Computed values

We ran DFT-PBEsol on B substituting for N in Ti2Mo2CN (I-4m2) (1 in 5) and found that its density of states within about 0.4 eV of the Fermi level is 0.656 states/eV per atom.
We ran DFT-PBE on Bi_Sn (site 3 of 5) in Sn5Si9 (Cm, no. 8) (substituted fraction x = 1/15) and found that its density of states within about 0.4 eV of the Fermi level is 0.124 states/eV per atom.
We ran DFT-PBE on diamond-cubic Ge (Fd-3m) and found that its density of states within about 0.4 eV of the Fermi level is 0.023 states/eV per atom.
When Co4Cu5Si3 (P-43m, no. 215) is calculated with DFT-PBE, the density of states within about 0.4 eV of the Fermi level is 0.796 states/eV per atom and the energy of mixing from CoSi2 and CoCu2 in the Fm-3m structure is -73.45 meV/atom.
We ran DFT-PBE on WC-type niobium nitride and found that its density of states within about 0.4 eV of the Fermi level is 0.127 states/eV per atom.
We ran r2SCAN+rVV10 on B_i[0] in C14 HfAl2 (P63/mmc, no. 194) (calculated in a cell of 36 atoms) and found that its density of states within about 0.4 eV of the Fermi level is 0.328 states/eV per atom.
When Ti5CoIn2N2 (I4/mmm, no. 139) is calculated with DFT-PBEsol (remark: not the ground state), the density of states within about 0.4 eV of the Fermi level is 0.975 states/eV per atom, the spin polarisation near the Fermi level is -8.56 % and the largest spin moment on one atom is 0.587 μB.
When a neutral Cu interstitial in alpha-Sn (Fd-3m) (32-atom cell) is calculated with r2SCAN+D3(BJ)-ATM, the density of states within about 0.4 eV of the Fermi level is 0.133 states/eV per atom.
When V_Se[0] in MoOSe (P213, no. 198) (calculated in a cell of 24 atoms) is calculated with DFT-PBEsol (remark: doubtful: the average over energy may be far from the value at the Fermi level itself, and can even change the other way), the density of states within about 0.4 eV of the Fermi level is 0.625 states/eV per atom.
We ran DFT-r2SCAN on fcc silver (remark: doubtful) and found that its density of states within about 0.4 eV of the Fermi level is 0.298 states/eV per atom.
When L12 PdCu3 is calculated with WC, the density of states within about 0.4 eV of the Fermi level is 0.379 states/eV per atom.
When V_Cl[0] in CsScCl3 (P63/mmc, no. 194) (calculated in a cell of 30 atoms) is calculated with DFT-PBE, the density of states within about 0.4 eV of the Fermi level is 0.426 states/eV per atom.